Simulation summary

compound  case  functional  lowest Hf–O_ligand Wiberg bond index  greatest Hf–O bond order (Wiberg) to the ligand  min. Hf–O(hydroxo) Wiberg bond order (WBO)  max Wiberg BO for Hf–hydroxo bonds
Hf(H$_3$SiO$_4$)$_2$(OH)$_4$²⁻ ion in water solution  octahedral, singlet, ligand bound by 2 O, protonated at O ×6; ligand, in any protonation state: silicate  ωB97M-V/SMD//B3LYP-D4 with no outer waters  0.52  0.59  0.47  0.74